HSEsol gives Sc4ZrAg in P4/mmm a density of states within about 0.2 eV of the Fermi energy of 0.926 states/eV per atom. GGA-PBEsol predicts that orthorhombic Pt2B in Pnnm, orthorhombic has a density of states within about 0.2 eV of the Fermi energy of 0.242 states/eV per atom, a shear modulus (VRH average) of 61.82 GPa, a VRH Young's modulus of 171.5 GPa, a Poisson's ratio (Voigt–Reuss–Hill average) of 0.387, a polycrystalline longitudinal sound velocity of 4.416 km/s and a S-wave velocity of the polycrystalline material of 1.893 km/s.